{"compound": "amorphous oxide with a metal composition of In:Ga:Zn = 3:2:1", "system": "O atom (neighbours In at 2.03 Å (which has 5 O), In at 2.07 Å (6 O), In at 2.09 Å (5 O)), melt-quench model no. 1, without defects", "method": "DFT-r2SCAN", "remark": "not checked against measurements; a learned potential made the glass", "initial-state O 1s binding-energy shift (relative to its element's mean in the defect-free film) [eV]": -0.29}
{"compound": "amorphous InGaZnO4 surface bearing 6.9 OH groups per nm²", "system": "reaction O-SnMe3* + H2O → O-SnMe2(OH)* + CH4 (co-reactant's ligand exchange; following O-H* + SnMe4 → O-SnMe3* + CH4; the grafted Sn is bonded to one O of the surface), A = 1.16 nm² per surface cell", "method": "r2SCAN+rVV10", "remark": "this method missed its lab check on barriers; a lower path may exist; one patch of a glass that a learned potential made", "activation barrier (from the adsorbed state) [eV]": 1.64, "transition-state energy (relative to the separated reactants) [eV]": 0.78, "reverse barrier (from the adsorbed products) [eV]": 1.84, "overall barrier (largest rise from any state to a later one, desorption included) [eV]": 1.64}